Task: estimate the r2SCAN+rVV10 with HSE06 band edges result for MgSb₂O₆ (100) with a ScN (100) overlayer.
Answer: valence offset (film less substrate) 1.72 eV and conduction offset (film less substrate) -0.632 eV

Task: estimate the r2SCAN+rVV10 with HSE06 band edges result for ScAl₃C₃ (10-10) with a CaO (100) overlayer.
Answer: valence offset (film less substrate) -2.60 eV and conduction offset (film less substrate) 1.98 eV

Q: What does r2SCAN+rVV10 with HSE06 band edges give for hexagonal Si₃N₄ (0001) with an Ar (111) overlayer?
A: The valence offset (film less substrate) is -4.26 eV and the conduction offset (film less substrate) is 0.358 eV.

Q: What does r2SCAN+rVV10 with HSE06 band edges give for BeTe (100) with a CaS (100) overlayer?
A: The valence offset (film less substrate) is -2.00 eV and the conduction offset (film less substrate) is -0.991 eV.

Q: What does r2SCAN+rVV10 with HSE06 band edges give for hexagonal GaN (0001)A with a CaF₂ (111) overlayer?
A: The valence offset (film less substrate) is -3.58 eV and the conduction offset (film less substrate) is 2.71 eV.

Task: estimate the r2SCAN+rVV10 with HSE06 band edges result for AlAs (110) with a CaSnF₆ (01-12) overlayer.
Answer: valence offset (film less substrate) -6.45 eV and conduction offset (film less substrate) -0.464 eV

Task: estimate the r2SCAN+rVV10 with HSE06 band edges result for R-3c InF3(01-12) on I-42d AgAlTe2(101).
Answer: valence offset (film less substrate) -5.81 eV and conduction offset (film less substrate) -1.33 eV

Task: estimate the r2SCAN+rVV10 with HSE06 band edges result for hexagonal GaN (10-10) with a ZnSiN₂ (100) overlayer.
Answer: valence offset (film less substrate) -0.513 eV and conduction offset (film less substrate) 1.17 eV